First-principles data

triclinic zinc molybdate by r²SCAN+rVV10 => lattice parameter along the a axis 6.922 angstrom, b-axis lattice constant 8.310 angstrom, c lattice constant 9.609 angstrom, α 96.45 deg, β 107.10 deg, lattice angle γ 101.52 deg
C14 ScOs2 by DFT (LDA) => lattice parameter along the a axis 5.133 angstrom, c lattice constant 8.393 angstrom; vs experiment: a = 5.179, c = 8.484 Å (C14)